* monoclinic ScAg₅ [C2/m]: SevenNet-0 (machine-learned potential) G_H 17.57 GPa, E_Hill 49.20 GPa, Hill-averaged Poisson ratio 0.400, polycrystalline P-wave velocity 3.470 km s⁻¹, isotropic aggregate V_S 1.416 km s⁻¹, θ_D from the mean sound velocity 180.6 K
* V6Ni3Pt [Amm2], at 8 GPa: PET-OMat-S (machine-learned potential) mean atomic volume 12.2 A^3/atom
* monoclinic Ti₂Pd₃Au₄ [C2/m]: r2SCAN average nearest-neighbor distance at the 12-coordinate Ti site 2.820 Å
* rhombohedral CrTi₅HfN₇ [R3m]: r2SCAN electronic density of states near the Fermi level (within about 0.4 eV) 0.362 states/eV per atom, electron spin polarization in an energy window around E_F -5.15 %, maximum spin magnetic moment on a single atom 2.376 μB
* tetragonal CoNi₂Al [P4/mmm]: AM05 electronic density of states near the Fermi level (within about 0.2 eV) 1.133 states/eV per atom, mean Fermi speed 2.085 10⁵ m/s, electron spin polarization in an energy window around E_F -56.58 %, maximum spin magnetic moment on a single atom 1.020 μB
* tetragonal Nb₂MoPt [P4/mmm]: r2SCAN+SOC formation energy per atom -0.34 eV/atom
* 6R-TaSe2 [R3m], -1% biaxial strain in the (0001) plane: rVV10 electronic density of states near the Fermi level (within about 0.2 eV) 0.660 states/eV per atom, strain energy 2.399 meV/atom, average of the two in-plane principal stresses (tension taken as positive) -1.670 GPa
* TaW5Nb [Fmm2]: PBEsol formation energy per atom -0.06 eV/atom
* tetragonal YTiVIr₂ [I-4m2]: HSE06 bulk modulus B_0 175 GPa
* orthorhombic La₄PtSeS₂ [Cmmm]: r2SCAN ρ_calc 6.809 g/cm^3, average nearest-neighbor distance ⟨d_NN⟩ 2.958 Å
* tetragonal MgTl₂HfTe₄ [P4/nbm]: LDA (remark: doubtful: it includes the strain energy of another functional's geometry) formation energy per atom -0.46 eV/atom
* orthorhombic TiBi₂Sb [Cmc2₁]: BEEF-vdW electronic density of states near the Fermi level (within about 0.2 eV) 0.563 states/eV per atom
* tetragonal LaSnO [P4/nmm]: BLYP mean atomic volume 25.2 A^3/atom
* Cd2Mg2Se3Te [P3m1]: HSE06 strong-absorption edge at α = 10 × 10⁴ cm⁻¹ 3.440 eV, R(589 nm) 18.12 %, refractive index at a wavelength of 589 nm 2.482, extinction coefficient k at 589 nm 0.039, refractive index at a wavelength of 193 nm 2.224, extinction coefficient k at 193 nm 1.905
* rhombohedral MnAgF₆ [R-3]: SevenNet-l3i5 (machine-learned potential) lowest optical phonon frequency at Γ (imaginary shown as negative) 79.97 1/cm
* orthorhombic Cs₄Mg₂Cd₂Sb₃As [Fmm2]: PBEsol (remark: doubtful: the gap is so narrow that the bands may be inverted) average electron effective mass 0.16 m_0